Calculated properties

- Fe3N [P6322], spins up-up-down-down: r²SCAN calculated bandgap energy 0.0 eV
- La3NbO7 [Pnma], +2.4% biaxial strain in the (100) plane, other dimensions held: r²SCAN (remark: doubtful) electron effective mass 1.51 m₀
- CoNiCu [P3m1], at 12 GPa: GGA-PBEsol net spin moment 0.7 μB per atom
- Co2ZrAs2 [#164]: GGA-PBEsol volume 15 Å3/atom
- CoIrMo4Si2 [#115]: GGA-PBEsol DOS within ~0.2 eV of EF 0.700 states/eV per atom, spin polarization ratio near the Fermi energy 40.28 %, modulus of rigidity (Hill average) 62.70 GPa, modulus of elasticity (Hill average) 174.2 GPa, single-crystal elastic constant C11 351.4 GPa, single-crystal elastic constant C12 213.4 GPa
- Ir3Pt2Al5 [P4/mmm], +2% biaxial strain in the (001) plane: OFR2 (remark: doubtful) strain energy per atom 5.951 meV/atom
- CdAu3Mn [#11]: HSE DOS within ~0.2 eV of EF 0.269 states/eV per atom, spin polarization ratio near the Fermi energy -9.89 %, maximum local spin moment 4.560 μ_B
- Ti4C3Bi [#166]: GGA-PBEsol calculated bandgap energy 0.0 eV
- Cu2Al2Se3Te [Pm]: HSE06+D3(BJ) (remark: doubtful) calculated bandgap energy 0.6 eV
- NaNCO [#160]: GGA-PBEsol static dielectric constant ε0 4
- Ru2Pt2GeSi3 [#6]: LDA formation energy per atom -0.6 eV atom⁻¹
- Fe6GaTl [P4/mmm], -0.75% biaxial strain in the (001) plane: GGA-PBEsol a 3.715 Å, lattice constant c 7.295 Å, density ρ 10.05 g cm⁻³, avg. NN distance rNN 2.548 Å, d_min(Tl–first shell) 2.627 Å, first-shell Tl bond distance (max.) 2.687 Å